Calculated properties

* MnF6 (space group R-3): GAM net magnetic moment μ 0.14 μ_B/atom
* CsRbMnCl4Br2 (space group I-4m2), lattice parameters set to CsKMnCl4Br2 values: PBEsol+U net magnetic moment μ 0.33 μ_B/atom
* Fe2Ga2O5 (space group P-3m1), spins antiparallel between neighbouring (11-20) planes: r2SCAN+rVV10 net magnetic moment μ 0.00 μ_B/atom
* HNiOCl (space group Cm), 120° spiral magnetic order: BLYP net magnetic moment μ 0.00 μ_B/atom
* VHf2Pt2S10 (space group P-3m1): rev-vdW-DF2 net magnetic moment μ 0.07 μ_B/atom
* Mn3CoPtNi5 (space group Pm): PBEsol net magnetic moment μ 1.46 μ_B/atom
* Mg2CoCu3O6 (space group Pm), spins parallel: PBEsol net magnetic moment μ 0.16 μ_B/atom
* Cu2Cr3SbSe8 (space group R-3m), up-up-down spin configuration: HSE12s net magnetic moment μ 0.20 μ_B/atom
* HfMn2Sb2 (space group I4/mmm): r2SCAN+SOC net magnetic moment μ 1.42 μ_B/atom
* Co2NiAl (space group Fm-3m), +1.6% [111] uniaxial strain: LDA (VWN) net magnetic moment μ 0.55 μ_B/atom
* NbVPd10 (space group C2/m): r2SCAN net magnetic moment μ 0.16 μ_B/atom
* MnFe2In (space group P4/mmm): r2SCAN net magnetic moment μ 2.19 μ_B/atom